According to r2SCAN+rVV10, wurtzite Al0.75Sc0.25N with Ga on 8.33% of the cation sites ((0001) film at +2% biaxial strain, one quasi-random Al32Sc12Ga4N48 cell, uniform polarization reversal through the layered hexagonal structure) (remark: this method missed its lab check; real films switch at far lower fields) has an intrinsic coercive field from the maximum slope of the switching path, forward of 19.7 MV/cm and an intrinsic coercive field from the maximum slope of the switching path, backward of 19.1 MV/cm.
According to ωB97M-V with measured sublimation enthalpies, the reaction Rh(acac)3(g) + 12 O2(g) → Rh(s) + 15 CO2(g) + 21/2 H2(g) (acac: acetylacetonate) (remark: this method missed its lab check) has a ΔH_r at 298 K of -48.54 eV.